Simulation summary

## Bi4B6O15 (C2/c)
r²SCAN results
energy above hull: 1 meV/atom
cohesive energy: 5.67 eV/atom
density: 7.35 g/cm³
formation energy with spin-orbit coupling: -2.033 eV/atom

## Cs3Na(CO3)2 (P-3m1)
HSE results
calculated least direct gap: 5.14 eV
calculated band gap with spin-orbit coupling: 5.14 eV